Simulation summary

bare monoclinic ZrO2(-111), ordered monolayer of the carboxylic acid C3H6O2 (R-COOH → RCOO* + H*, R = ethyl, H* on a surface anion) by rev-vdW-DF2 (remark: this kind of calculation missed its lab check) => packing density with the lower energy per molecule (2.25 vs. 4.51) 2.25 molecules/nm²
bare m-HfO2(-111) surface, ordered monolayer of the carboxylic acid C9H18O2 (R-COOH → RCOO* + H*, R = octyl, H* on a surface anion) by rev-vdW-DF2 (remark: this kind of calculation missed its lab check) => packing density with the lower energy per molecule (2.29 vs. 4.58) 2.29 molecules/nm²
hydroxylated α-quartz SiO2(0001) (9.7 geminal silanols/nm²), ordered monolayer of the aminosilane C15H35NOSi (O-H* + R-SiMe2(NMe2) → O-SiMe2R* + HNMe2, R = 11-hydroxyundecyl) by r²SCAN+rVV10 on rev-vdW-DF2 geometries (remark: this kind of calculation missed its lab check) => molecular areal density of lowest energy per molecule (candidates 1.95, 2.44 and 3.25) 1.95 molecules/nm²
adsorbate-free Co(0001) surface, ordered monolayer of the alkyne C6H10 (R-C≡CH → RCC* + ½ H2, R = butyl) by r²SCAN+rVV10 on rev-vdW-DF2 geometries (remark: this kind of calculation missed its lab check) => molecular areal density of lowest energy per molecule (candidates 3.81, 4.76 and 5.44) 3.81 molecules/nm²
clean α-Al2O3(0001) surface, ordered monolayer of the amine C6H7N (R-NH2 → RNH2*, R = phenyl) by optB88-vdW on rev-vdW-DF2 geometries (remark: this kind of calculation missed its lab check) => molecular areal density of lowest energy per molecule (candidates 2.56, 3.41 and 5.11) 3.41 molecules/nm²
adsorbate-free Mo(110) surface, ordered monolayer of the thiol C6H5F9S (R-SH → RS* + ½ H2, R = 1H,1H,2H,2H-perfluorohexyl) by r²SCAN+rVV10 on rev-vdW-DF2 geometries (remark: this kind of calculation missed its lab check) => molecular areal density of lowest energy per molecule (candidates 2.38, 2.86 and 3.58) 2.38 molecules/nm²
bare Cu(111), ordered monolayer of the thiol C4H10S (R-SH → RS* + ½ H2, R = butyl) by BEEF-vdW on rev-vdW-DF2 geometries (remark: this kind of calculation missed its lab check; without the metal adatoms that real thiolates bind) => molecular areal density of lowest energy per molecule (candidates 3.64, 4.55 and 5.21) 4.55 molecules/nm²
pristine (111) face of Cu2O, ordered monolayer of the carboxylic acid C11H5F17O2 (R-COOH → RCOO* + H*, R = 1H,1H,2H,2H-perfluorodecyl, H* on a surface anion) by BEEF-vdW on rev-vdW-DF2 geometries (remark: this kind of calculation missed its lab check; a non-stoichiometric surface may be more stable; at one density or more, includes a rearrangement of the surface; at one density or more, protons moved, so the layer isn't quite the equation's product; at one density or more, the reference surface relaxed to a lower form) => molecular areal density of lowest energy per molecule (candidates 1.61, 2.15 and 3.23) 3.23 molecules/nm²
adsorbate-free W(110) surface, ordered monolayer of the thiol C10H5F17S (R-SH → RS* + ½ H2, R = 1H,1H,2H,2H-perfluorodecyl) by optB88-vdW on rev-vdW-DF2 geometries (remark: this kind of calculation missed its lab check) => molecular areal density of lowest energy per molecule (candidates 2.36, 2.83 and 3.54) 2.36 molecules/nm²
bare Ag(111), ordered monolayer of the thiol C10H5F17S (R-SH → RS* + ½ H2, R = 1H,1H,2H,2H-perfluorodecyl) by BEEF-vdW on rev-vdW-DF2 geometries (remark: this kind of calculation missed its lab check; without the metal adatoms that real thiolates bind) => molecular areal density of lowest energy per molecule (candidates 2.32, 2.78 and 3.47) 3.47 molecules/nm²
bare Ta(110), ordered monolayer of the thiol C12H26S (R-SH → RS* + ½ H2, R = dodecyl) by r²SCAN+rVV10 on rev-vdW-DF2 geometries (remark: this kind of calculation missed its lab check) => molecular areal density of lowest energy per molecule (candidates 3.72, 4.35 and 5.21) 3.72 molecules/nm²
pristine (100) face of TiN, ordered monolayer of the amine C6H7N (R-NH2 → RNH2*, R = phenyl) by optB88-vdW on rev-vdW-DF2 geometries (remark: this kind of calculation missed its lab check) => molecular areal density of lowest energy per molecule (candidates 3.2, 3.74 and 4.48) 3.20 molecules/nm²